{"compound": "silicon-selenium-sulfur glass (36 at.% Si, 21 at.% Se and 43 at.% S)", "method": "r2SCAN with HSE06's shift", "remark": "a learned potential made the glass; this method failed a lab check: Tauc gap, between like materials", "calculated E_Tauc [eV]": 2.94}
{"compound": "Hf15.4Zr9.9Al5.5Si3.4O65.8 glass", "method": "r2SCAN with HSE06's shift", "remark": "a learned potential made the glass", "calculated E_Tauc [eV]": 5.36, "n at 633 nm": 2.016}